Task: estimate the DFT (PBEsol) result for CsKLa$_{2}$O$_{4}$ (P-6m2, #187).
Answer: Debye temperature (elastic) 297.9 K

Q: What does DFT (LDA) give for HfIn$_{6}$Sc$_{4}$Ti (I4/mmm, #139) (biaxial ε$_{∥}$ = +2.25%, (001) plane)?
A: The DOS near E$_{F}$ (about ±0.4 eV) is 0.926 states/eV per atom and the highest spin moment of any atom is 0.013 μ_B.

Q: What does PET-MAD-S 1.6+D3(BJ) (machine-learned potential) give for t-zirconium(IV) oxide?
A: The directionally averaged lattice thermal conductivity κ$_{L}$ at room temperature is 4.812 W/(m K), the phonon thermal conductivity κ$_{ph}$ in the plane normal to c at room temperature is 5.366 W/(m K), the c-axis component of the lattice thermal conductivity tensor at room temperature is 3.703 W/(m K) and the average κ$_{L}$ at room temperature (isotopically pure) is 4.826 W/(m K).
In the lab, it shows a thermal conductivity of 2.3 W/(m K) (TZP ceramic) and a thermal conductivity of 3 W/(m K) (tetragonal, ceramic, yttria-stabilised (Y-TZP)).

Task: estimate the DFT (PBEsol) result for Al$_{2}$AsB$_{2}$Bi$_{3}$ (C2, #5).
Answer: formation energy from the elements 0.39 eV atom⁻¹

Task: estimate the DFT (PBEsol) result for GeRu$_{4}$Zn$_{2}$Zr (P4/mmm, #123) (remark: without LO-TO splitting).
Answer: highest Γ-point phonon frequency 264 cm⁻¹

Task: estimate the DFT (r2SCAN) result for BBr$_{2}$Cd$_{2}$O$_{3}$Rb (R32, #155).
Answer: cell volume per atom 27.4 Å^3/atom

Task: estimate the DFT (PBEsol) result for HgZnZr2Sc8 (I4/mmm, No. 139) (+2% strain along the [110] axis, no transverse cell relaxation).
Answer: theoretical band gap 0.00 eV

Q: What does DFT (r2SCAN) give for HgMg$_{3}$S$_{2}$Te$_{2}$ (P3m1, #156)?
A: The formation energy from the elements is -1.03 eV atom⁻¹.

Task: estimate the DFT (r2SCAN) result for potassium metaaluminate (KAlO$_{2}$) (P-3m1, #164).
Answer: volumetric mass density 3.626 g/cm^3, mean nearest-neighbour distance 2.131 angstrom, unit cell dimension a 2.918 angstrom, lattice parameter c 6.091 angstrom and mean distance between the aluminum site and the 6 closest atoms 1.956 angstrom

Q: What does DFT (PBEsol) give for ordered Pt$_{5}$Si$_{0.5}$Ge$_{0.5}$ (P-1, #2) (remark: doubtful: it relaxed to a cell whose proportions differ from the given one's by over 8%)?
A: The theoretical band gap is 0.00 eV.

Q: What does hybrid DFT (HSE06) give for CsF$_{6}$RbTe (P3, #143)?
A: The min. optical phonon freq. at Γ (imag. as negative) is 31.91 cm⁻¹.

Task: estimate the r2SCAN+SOC result for CuV$_{3}$Zn (I4mm, #107).
Answer: formation energy from the elements -0.01 eV atom⁻¹

Task: estimate the DFT (LDA) result for LuTaAs2 (P63/mmc).
Answer: DOS near E$_{F}$ (about ±0.2 eV) 0.080 states/eV per atom

Task: estimate the DFT (r2SCAN) result for Sn3Si4Ge2C3 (Cm).
Answer: volumetric mass density 4.858 g/cm^3, mean nearest-neighbour distance 2.122 angstrom, unit cell dimension a 6.451 angstrom, lattice constant b 11.17 angstrom, lattice parameter c 6.527 angstrom and β (conventional cell) 109.2 degrees

Q: What does PET-MAD-S 1.6 (machine-learned potential) give for Ga6AlBi7 (R3m)?
A: The G$_{H}$ is 23.80 GPa, the Young's modulus (Voigt–Reuss–Hill average) is 60.33 GPa, the elastic stiffness coefficient c$_{11}$ is 80.78 GPa, the elastic stiffness coefficient c$_{12}$ is 27.57 GPa, the elastic stiffness coefficient c$_{13}$ is 21.85 GPa and the elastic stiffness coefficient c$_{33}$ is 85.49 GPa.

Task: estimate the MACE-MPA-0 (machine-learned potential) result for tungsten diarsenide (WAs$_{2}$) (P-6m2, #187).
Answer: G$_{H}$ 36.42 GPa, Young's modulus (Voigt–Reuss–Hill average) 99.16 GPa, elastic stiffness coefficient c$_{11}$ 174.9 GPa, elastic stiffness coefficient c$_{12}$ 45.75 GPa, elastic stiffness coefficient c$_{13}$ 105.4 GPa and elastic stiffness coefficient c$_{33}$ 294.1 GPa